Computed values

## calcite CaCO3 in R-3c
BLYP results
theoretical band gap: 5.08 eV